{"compound": "amorphous HfO2 surface with OH at an areal density of 6.7 nm⁻²", "system": "surface Hf atom (bonded to 7 O; 2.5 Å below the adsorbate-free surface's top heavy atom) beside intact adsorbed AlMe3, coverage 0.84 per nm²", "method": "r2SCAN ΔSCF on r2SCAN+rVV10 geometries", "remark": "its lab check passed, but had no case like this; one small patch, and a learned potential made the glass; a bond of the surface opens; less sure for a transition metal in a compound", "Hf 4f7/2 BE shift from the substrate signal [eV]": 0.62, "Hf 4f7/2 CLS in the initial-state approximation, relative to the substrate peak [eV]": 0.46, "final-state relaxation term in BE(Hf 4f7/2) − BE(substrate Hf 4f7/2) [eV]": 0.16}